Calculated properties

We ran r2SCAN on monoclinic Mo4Hf (space group C2/m) and found that its reflectance (450 nm) is 59 %, its reflectance (550 nm) is 60 %, its reflectance (633 nm) is 61 % and its reflectance (650 nm) is 62 %.
We ran r2SCAN on tetragonal Al4Au3Ba2Ge (space group P-4m2) and found that its reflectance (450 nm) is 51 %, its reflectance (550 nm) is 59 %, its reflectance (633 nm) is 57 % and its reflectance (650 nm) is 58 %.